DFT results

Hg4Cr2As3I3 [Pm], +0.75% biaxial strain in the (100) plane | GGA-PBEsol | unit cell dimension a: 7.534 Å | b-axis lattice constant: 4.552 Å | unit cell dimension c: 10.60 Å | theoretical density: 6.910 g/cm^3 | avg. NN distance r_NN: 2.574 Å | shortest Hg nearest-neighbour distance: 2.512 Å